Computed values

crystal & symmetry & system & theory & remark & result \\
\hline
K2NiF4-type K2CoF4 & I4/mmm & - & r2SCAN & - & volume per atom 15.3 Å3/atom \\
DyCr$_2$Si$_2$C & P4/mmm, tetragonal & - & PBEsol & 4f levels left out & calculated bandgap energy 0.00 eV \\
ZrTi3 & P63/mmc & - & r2SCAN & - & volume per atom 18.9 Å3/atom \\
Ni2Mn3O8 & C2/m & start: HSE06 & spin-polarised G0W0@HSE06 (with r2SCAN+U's spin-orbit coupling added) & - & SOC-corrected G₀W₀ bandgap (HSE06 starting point) 3.16 eV; CBM spin splitting (G0W0+SOC, HSE06 starting point) 0.09 eV; separation between the CBM and the lowest empty d state in spin-orbit-corrected one-shot GW starting from HSE06 0.00 eV \\
rhombohedral chromium trifluoride & R-3c, rhombohedral & - & r2SCAN+rVV10 & - & volume per atom 11.3 Å3/atom \\
triclinic MoNb$_2$O$_8$ & P1, triclinic & - & HSE06 & - & formation enthalpy -2.44 eV/atom \\
LiSr4B3N6 & Im-3m & - & r2SCAN & - & calculated bandgap energy 2.59 eV \\
orthorhombic yttrium borate(101) & Pnma, orthorhombic & - & r2SCAN & - & VBM depth below vacuum 5.94 eV \\
orthorhombic CrSc$_3$C$_4$ & Immm, orthorhombic & - & the RPA on formation and cohesion (on r2SCAN's orbitals) & - & random-phase-approximation (RPA) formation energy -0.53 eV/atom; atomisation energy per atom within the random phase approximation (RPA) 6.01 eV/atom \\
Al2CS & R-3m & - & r2SCAN & - & B$_0$ 44 GPa \\
antiperovskite GaCr$_3$N & - & - & anisotropic Eliashberg theory in PBEsol & - & T$_c$ (aniso. Eliashberg) 4.1 K \\
hexagonal AuCaP & P6$_3$/mmc, hexagonal & - & r2SCAN & - & net magnetic moment μ 0.00 Bohr magnetons per atom \\
triclinic Ni$_3$CuO$_6$ & P-1, triclinic & - & r2SCAN & - & formation enthalpy -0.95 eV/atom \\
orthorhombic Hf$_8$MnTe$_6$ & Pmmn, orthorhombic & - & r2SCAN+rVV10 & - & volume per atom 24.8 Å3/atom \\
spinel nickel germanate & - & - & G0W0@HSE06 & - & spin-conserving E$_g$^dir (G0W0/HSE06) 4.78 eV; spin splitting of the conduction band edge (HSE06+G0W0) 0.00 eV; HSE06+G0W0 band gap 4.78 eV; splitting between majority- and minority-spin valence band edges in HSE06-based G0W0 0.00 eV \\
rhombohedral Ba$_2$AsCl & R-3m, rhombohedral & - & r2SCAN+rVV10 & - & ρ 4.45 g/cc; formation energy with respect to competing phases -17 meV/atom; E$_{coh}$ 4.24 eV/atom \\